formula, case, functional, remark, log10 of the forward rate coefficient in s⁻¹ at 200 °C, log10 of the forward rate coefficient in s⁻¹ at 300 °C, log10 of the forward rate coefficient in s⁻¹ at 400 °C
the reaction RhCp(CO)2* → RhCp(CO)* + CO* on Rh(100), -, harmonic transition-state theory on optB88-vdW//rev-vdW-DF2, "the same calculation in rev-vdW-DF2 missed its lab check on barriers; an adsorbate's ring lies on the surface, and has nearly left its metal", 11.4, 11.7, 11.9
"surface reaction SiCl4(ads) → SiCl3(ads) + Cl(ads) on NiSi(111) (Ni/Si termination, Ni precoverage 7.8 nm⁻²)", 1.16 nm² cell, harmonic transition-state theory on RPBE//rev-vdW-DF2, "DFT didn't follow the whole path; may be too fast, as any rise to the separated fragments isn't counted; the reactant is unbound in this method, so this means little", 10.5, 10.9, 11.1